ωB97M-V//PBE0-D3(BJ) gives the gas-phase reaction Al(CH3CH(CH2)CH3)2Cp → AlCp + CH3CH(CH3)CH2CH2CH(CH3)CH3 (remark: not checked against measurements) a reaction enthalpy at 298 K of 28.5 kJ/mol. PW6B95-D3(BJ)//ωB97X-D3(BJ) predicts that the gas-phase protolysis RhCl3 + HCOOH → Rh(HCOO)Cl2 + HCl (remark: the same calculation in ωB97M-V missed its lab check on transition metals' reaction enthalpies; a ground state's spin is unsure) has a reaction enthalpy at 298 K of -16.0 kJ/mol. optB88-vdW//PBE0-D3(BJ) predicts that the gas-phase reaction NbCp(CO)4 → Nb(CO)4 + Cp (remark: not checked against measurements) has a reaction enthalpy at 298 K of 434.7 kJ/mol. ωB97M-V//PBE0-D3(BJ) predicts that the gas-phase reaction CH3CH(CH3)NCHCHO → CH3C(CH3)NCHCHO + H (remark: not checked against measurements) has a reaction enthalpy at 298 K of 320.4 kJ/mol.